First-principles data

According to RPBE, Cs3BrI2(110) (P4/mmm) (6.3 Å thick film) (remark: doubtful: it includes the strain energy of another functional's geometry) has a specific surface energy of 0.04 J m-2.

According to PBEsol, ScTaO4 (Cmc2_1) has a calculated density of 6.362 g/cm³, a mean NN distance of 1.951 Å, an a-axis lattice constant of 3.710 Å, a b lattice parameter of 15.71 Å, a lattice constant c of 5.193 Å and an average distance from Sc to its 9 nearest neighbors of 2.477 Å.

At the LDA level, RuIr (P4/mmm) (remark: doubtful: it includes the strain energy of another functional's geometry) shows a formation energy of 0.01 eV/atom.

At the PBE level, epsilon-TiO shows a formation energy of -2.58 eV/atom. When TiO (phase not stated) is measured, the formation enthalpy is -519.7 kJ/mol (298 K).

According to HSE06@PBE, NaGe2N3(110) (Cmc2_1) (15.1 Å thick film) has a calculated direct band gap of 3.449 eV.

According to PET-MAD-S 1.6 (machine-learned potential), YInV2O8 (I-4) has a polycrystalline shear modulus in the Voigt-Reuss-Hill approximation of 54.01 GPa, a Young's modulus E in the Hill approximation of 145.3 GPa, a frequency of the highest optical mode at Γ in the computed cell of 821.7 1/cm, an alloy formation enthalpy from the I41/a parent compounds YVO4 and InVO4 of 7.705 meV/atom, a Poisson's ratio from the Hill-averaged bulk and shear moduli of 0.345 and a polycrystalline longitudinal sound velocity of 6.587 km/s.

At the LDA level, the neutral point defect Cu_{i} in Na3Cl2Br (P-6m2) (24-site supercell, all Δμ = 0 relative to the elemental phases) (remark: doubtful: it includes the strain energy of another functional's geometry) shows an energy of formation of 3.12 eV.

At the PBE level, a neutral Ge vacancy in Ti2SiGe (P2/m) (24-atom cell, from the pure elements) shows an energy of formation of 1.78 eV.

At the PBE+D3(BJ) level, GaAlP2(11-20) (P3m1) (3.9 Å thick film) shows an IP of 5.89 eV.

At the MACE-MPA-0+D3(BJ) (machine-learned potential) level, InGaAl2O6 (Cm) shows a V/N of 10.9 Å^3/atom.

According to PBE+D3(BJ), an atomically thin sheet of LuNbSe6 (Pm) (2L) has a mean NN distance of 2.585 Å, a vertical distance between the top and bottom atoms of 16.20 Å and an average interlayer spacing of 9.495 Å.

According to PBE, Cd3ZnSe2Te2 (Cmm2) has a formation energy of -0.54 eV/atom.